Simulation summary

[PET-MAD-S 1.6 (machine-learned potential)] Ag3HfF7 (space group R3m, no. 160): incompressibility = 59 GPa
[MS-PBEl] RhAgP2O8 (space group C2/m, no. 12), under biaxial strain of +1% in the (001) plane: density of states within about 0.4 eV of the Fermi energy = 0.433 states/eV per atom, spin polarization near the Fermi level = -16.64 %, largest local magnetic moment (spin contribution) = 0.361 μB